## double perovskite La2MgGeO6
r²SCAN results
lattice thermal conductivity along the most conductive direction at 300 K (BTE, r2SCAN): 3.69 W/(m·K)